crystal  system  functional  remark  result
amorphous Zn$_{2}$SiO$_{4}$ network  reaction Zn-O + H2 → Zn-H + H-O of one molecule with one Zn-O bond, transition state, typical 1.87 Å bond, attacked Zn [4 O], leaving O [1 Si, 2 Zn, 111° and 127° to the bond]  r2SCAN+rVV10  a learned potential made the glass; reducing the cations instead may be far more favourable  Bader effective charge of the Zn being attacked 1.25 e; partial charge (Bader) on the leaving O -1.44 e; net Bader charge on the reacting molecule's attacking H -0.33 e; net atomic charge of the transferred H from Bader analysis 0.44 e
amorphous ZnSnO$_{3}$ network  reaction Zn-O + H2 → Zn-H + H-O of one molecule with one Zn-O bond, representative Zn–O bond of 2.06 Å, attacked Zn 5-coordinated by O, leaving O bonded to 2 Sn and 2 Zn at 104°, 109° and 110° to the bond, transition state  r2SCAN+rVV10  a learned potential made the glass; reducing the cations instead may be far more favourable; the attacked bond doesn't fully break; a higher saddle may lie on the way  Bader effective charge of the Zn being attacked 1.29 e; partial charge (Bader) on the leaving O -1.23 e; net Bader charge on the reacting molecule's attacking H -0.33 e; net atomic charge of the transferred H from Bader analysis 0.40 e
amorphous InGaZnO$_{4}$ network  reaction Zn-O + HBr → Zn-Br + H-O of one molecule with one Zn-O bond, at one 1.97 Å bond picked for a low product, with the attacked Zn bonded to 4 O, and the leaving O to 2 Zn and 2 In at angles of 84°, 113° and 166° to the bond, in the product  r2SCAN+rVV10  a learned potential made the glass; other bonds change too; the molecule falls apart with no barrier; the attacked bond doesn't fully break  Bader effective charge of the Zn being attacked 1.29 e; partial charge (Bader) on the leaving O -1.32 e; QTAIM charge of the molecule's Br atom -0.62 e; net atomic charge of the transferred H from Bader analysis 0.64 e